Simulation summary

| crystal | space group | case | method | remark | result |
|---|---|---|---|---|---|
| ordered InP0.8As0.2 | R-3m, No. 166 | - | HISS | doubtful | density of states within about 0.2 eV of the Fermi level 0.318 states/eV per atom |
| Zn3CuS4 | P-43m | - | HSE06 | - | calculated band gap 0.0 eV |
| InCu2Au | I-4m2, No. 119 | substitutional Ag on the Au site, 1-in-9 replacement | PET-OMat-S (machine-learned potential) | - | substitution energy 0.4 eV |
| Al6RhBa | P4/mmm, No. 123 | neutral interstitial Rh, supercell of 32 atoms | LDA | - | density of states within about 0.4 eV of the Fermi level 0.402 states/eV per atom |
| GaTiF5 | C2/c, No. 15 | - | PBEsol | - | calculated widest gap near the Fermi level 1.729 eV; calculated gap between filled and empty levels 1.729 eV |
| CoIr2Sc | C2/m, No. 12 | - | r2SCAN | - | bulk modulus 197 GPa |
| Sb8Se3 | C2/m | neutral Sb vacancy (site 1 of 4), 44-atom cell | r2SCAN+D3(BJ) | - | mean outward shift of the defect site's first shell of neighbours -0.066 Å; largest shift of a host atom 0.541 Å |
| Zn2MgSrF8 | Cmmm, No. 65 | (010) face, t_film = 10.6 Å | HSE06 | - | ionization energy 9.0 eV |
| CsCl-type ruthenium monosilicide | - | substitutional Sb on the Si site, 1-in-16 replacement | PBEsol | doubtful | substitution energy 2.8 eV |
| Li2CaBr4 | C2/m | Te substituting for Br (3-fold site), 1 in 20 | r2SCAN0 | - | calculated gap between filled and empty levels 2.804 eV; net spin moment of the cell 1 μB; largest spin moment on one atom 0.603 μB |
| BaSrNiMoO6 | F-43m | - | LDA | doubtful: it includes the strain energy of another functional's geometry | energy of mixing from Ba2NiMoO6 and Sr2NiMoO6 in the Fm-3m structure 7.594 meV/atom |
| ZnNi4O5 | Immm, No. 71 | - | rigid-ion Morse (force field) | not the ground state | volume 9 Å³/atom |
| ordered GeSe0.5Te0.5 | Pmc21, No. 26 | - | rev-vdW-DF2 | - | calculated band gap 0.4 eV |
| Al5NP4 | I-4, No. 82 | neutral P-on-Al antisite defect (next to 4 P), supercell of 30 atoms | HSE06 | doubtful: the moment doesn't fit the electron count, so bands are partly filled on this k-mesh | calculated widest gap near the Fermi level 1.856 eV; calculated gap between filled and empty levels 0.000 eV; net spin moment of the cell 0.750 μB; largest spin moment on one atom 0.070 μB |
| ordered PdSe0.5S1.5 | P21, No. 4 | - | r2SCAN | - | lattice constant a 5.650 Å; lattice constant b 5.541 Å; lattice constant c 8.010 Å |
| Sn6Cu3Co | P21/c, No. 14 | (001) face, t_film = 13.7 Å | HSE06 | - | work function 4.3 eV |